- BeP₂ (space group C2/c): r²SCAN rigidity modulus 78 GPa, Young's modulus 183 GPa
- In2SnO5 (space group Cmcm): HSE calculated direct gap Eg^dir 3.09 eV, calculated electronic band gap Eg with SOC included 2.98 eV, calculated density 6.32 g/cc, signed distance to the hull of all other phases (positive above) 42 meV per atom